First-principles data

| crystal | symmetry | case | method | result |
|---|---|---|---|---|
| Ta₃B₄ | Immm | - | rev-vdW-DF2 | density of states within about 0.4 eV of the Fermi level 0.274 states/eV per atom |
| AgCu3In | P-1 | - | rev-vdW-DF2 | density of states within about 0.4 eV of the Fermi level 0.303 states/eV per atom |
| Sn₃Ge₈C₃ | Cm | neutral germanium interstitial, cell size N_atoms = 42 | DFT-PBEsol | density of states within about 0.4 eV of the Fermi level 0.196 states/eV per atom |
| Sc₃SiTe₂ | C2/m | tin at the silicon position, sublattice concentration 1/6 | DFT-r2SCAN | density of states within about 0.4 eV of the Fermi level 0.404 states/eV per atom |
| HfRh₄Zn₂Si | P4/mmm | aluminum at the silicon position, sublattice concentration 1/4 | DFT-PBEsol | density of states within about 0.4 eV of the Fermi level 0.232 states/eV per atom |
| HfAgZn | P6̄2m | neutral silver-site vacancy (next to 2 Ag, 3 Hf and 6 Zn), cell size N_atoms = 27 | r2SCAN+SOC | density of states within about 0.4 eV of the Fermi level 0.622 states/eV per atom |
| AlB₂ | P6/mmm | copper at the aluminum position, sublattice concentration 1/8 | MS-B86bl | density of states within about 0.4 eV of the Fermi level 0.130 states/eV per atom |
| SrPt3Ga4 | P4/mmm | - | HISS | density of states within about 0.4 eV of the Fermi level 0.325 states/eV per atom; shear modulus (Hill average) 23.37 GPa; Young's modulus (Hill average) 65.32 GPa; elastic constant C11 152.9 GPa; elastic constant C12 68.02 GPa; elastic constant C13 94.05 GPa |